We ran DFT-PBEsol on BaPdAgGa intermetallic (space group R3m, No. 160) and found that its Debye temperature derived from elastic moduli is 192.8 K.
We ran DFT-PBEsol on SnPtTe4 (space group Imma) and found that its Debye temperature derived from elastic moduli is 140.9 K.
When MgAgGaTe₃ (magnesium silver gallium telluride) (space group Cm, No. 8) is calculated with DFT-PBEsol, the Debye temperature derived from elastic moduli is 173.2 K.
When MgZnCd₅Te₇ (magnesium zinc cadmium telluride) (space group Cm, No. 8) is calculated with PET-OMat-S (machine-learned potential), the Debye temperature derived from elastic moduli is 165.2 K.
When VGeSi (space group I4mm, No. 107) is calculated with DFT (LDA), the Debye temperature derived from elastic moduli is 629.9 K.
When Ca₂HfNbSb₄ (calcium hafnium niobium antimonide) (space group P2/m, No. 10) is calculated with DFT-PBEsol, the Debye temperature derived from elastic moduli is 241.4 K.
When SrInP (strontium indium phosphide) (space group P3m1, No. 156) is calculated with DFT-PBEsol, the Debye temperature derived from elastic moduli is 257.1 K.
We ran DFT-HSE06 on AlMo₅ intermetallic (space group Cmmm, No. 65) and found that its Debye temperature derived from elastic moduli is 464.0 K.
When KRhSe₂ (potassium rhodium selenide) (space group R3̄m, No. 166) is calculated with DFT-PBEsol, the Debye temperature derived from elastic moduli is 277.1 K.
When ZrSrAs₂O₈ (space group C2/m, No. 12) is calculated with MACE-MPA-0 (machine-learned potential), the Debye temperature derived from elastic moduli is 376.0 K.
We ran DFT-PBEsol on HfTiNbIn intermetallic (space group P4mm, No. 99) and found that its Debye temperature derived from elastic moduli is 285.2 K.
When CdSr₂B₂O₆ (space group C2/m, No. 12) is calculated with SevenNet-0 (machine-learned potential), the Debye temperature derived from elastic moduli is 390.0 K.
We ran DFT-PBEsol on KLiCdTe₂ (potassium lithium cadmium telluride) (space group I4̄m2, No. 119) and found that its Debye temperature derived from elastic moduli is 144.3 K.
When ordered Pd₅Zn₀.₅Cd₀.₅ (space group C2/m, No. 12) is calculated with DFT-PBEsol, the Debye temperature derived from elastic moduli is 298.0 K.
When ZrSn₃O₈ (zirconium tin oxide) (space group Pmmm, No. 47) is calculated with DFT-r2SCAN, the Debye temperature derived from elastic moduli is 559.8 K.
We ran DFT-PBEsol on Ta5Pd (space group Cmmm) and found that its Debye temperature derived from elastic moduli is 271.6 K.
We ran DFT-PBEsol on RbCu₃Se₂ (rubidium copper selenide) (space group P3̄m1, No. 164) and found that its Debye temperature derived from elastic moduli is 168.8 K.
We ran DFT-HSE06 on Ti₄CoPd intermetallic (space group Cmmm, No. 65) and found that its Debye temperature derived from elastic moduli is 439.0 K.
When NbIr2Ga (space group I4/mmm) is calculated with DFT-PBEsol, the Debye temperature derived from elastic moduli is 314.7 K.
We ran DFT-HSE06 on Ti₂RuSi₂ (titanium ruthenium silicide) (space group Immm, No. 71) and found that its Debye temperature derived from elastic moduli is 570.0 K.
We ran DFT-PBEsol on ordered Rb₀.₅K₁.₅NaSb (space group P3m1, No. 156) and found that its Debye temperature derived from elastic moduli is 184.3 K.
When FeIrSi₈ (iron iridium silicide) (space group Cmmm, No. 65) is calculated with DFT-PBEsol, the Debye temperature derived from elastic moduli is 483.6 K.
We ran DFT-PBEsol on Nb₂Hf₂CN₃ (space group Pmmm, No. 47) and found that its Debye temperature derived from elastic moduli is 590.7 K.
We ran DFT-PBEsol on TiHgCu₂SSe₃ (space group Cm, No. 8) and found that its Debye temperature derived from elastic moduli is 187.1 K.